Computed values

crystal, system, theory, remark, result
vacuum-separated HfO2 (112) slab containing 8 cation planes and constructed from the tetragonal structure (space group P42/nmc), "Miller indices referred to a 3.6 × 3.6 × 5.2 Å cell, 3 HCl adsorbed per 36 Å² surface cell on each side", PBEsol on r²SCAN+rVV10 geometries, not checked against measurements; it may have no barrier to the lower form; only metastable, "E_surf (mean of both faces, relative to the crystal and free HCl at 0 K) -0.3 J/m²; total energy referenced to the bulk monoclinic (P21/c) crystal and isolated HCl molecules at T = 0 K 57.8 meV per cation; integral adsorption energy per HCl, starting from the uncovered film (negative for exothermic uptake) -1.494 eV"
"substrate-free ZrO2 film 6 cation layers thick, cut parallel to the (100) plane of the monoclinic P21/c crystal", with 2 adsorbed H2O per face in a 28 Å² surface unit cell, LDA on r²SCAN+rVV10 geometries, the same calculation in r2SCAN+rVV10 missed its lab check, "E_surf (mean of both faces, relative to the crystal and free H2O at 0 K) -0.5 J/m²; integral adsorption energy per H2O, starting from the uncovered film (negative for exothermic uptake) -2.040 eV"
unsupported (100) nanosheet comprising 6 cationic layers of orthorhombic Pca21-Hf0.5Zr0.5O2, "polar c axis, layer-by-layer Hf/Zr ordering, 3 adsorbed H2O per face per 26 Å² surface unit cell", one-shot HSE06 on r²SCAN+rVV10 orbitals and geometries, the same calculation in r2SCAN+rVV10 missed its lab check, "E_surf (mean of both faces, relative to the crystal and free H2O at 0 K) -0.3 J/m²; integral adsorption energy per H2O, starting from the uncovered film (negative for exothermic uptake) -0.933 eV"